Computed values

[SevenNet-0 (machine-learned potential)] Ni₂CoSi₆ in Immm, #71, (100) surface, 7.5 Å slab: surface energy per unit area = 0.96 J/m²
[DFT (LDA)] TiVC2 in R-3m, (10-10) surface, 5.2 Å film: density of states within about 0.2 eV of the Fermi energy = 0.578 states/eV per atom
[SevenNet-0 (machine-learned potential)] NiFeP in P-62m, #189, neutral Ni-on-Fe antisite defect, pure-element reservoirs, 27-atom supercell: ΔEf = -0.03 eV
[WC] MgZn2-type CdCu₂, Cd-site Ag, with 25% silver: density of states within about 0.4 eV of the Fermi energy = 0.365 states/eV per atom
[optB88-vdW] MoGeSi in I4mm, #107, (110) surface, 7.0 Å slab (remark: doubtful: it includes the strain energy of another functional's geometry): surface energy per unit area = 1.94 J/m²
[DFT (LDA)] MnS2 in Fd-3m, Cr substituting for Mn, 25% Cr: density of states within about 0.4 eV of the Fermi energy = 0.583 states/eV per atom, total spin magnetic moment of the cell = 9.861 μ_B, largest atomic spin magnetic moment = 2.551 μ_B
[r²SCAN+D3(BJ)] Sn₃S₂Se₄ in C2/m, #12, nanosheet, 1-layer (remark: doubtful): electron band mass = 0.34 mₑ
[DFT (r2SCAN)] Bi₃Y₄Sb in Pm-3m, #221: Debye temperature from elastic constants = 236.5 K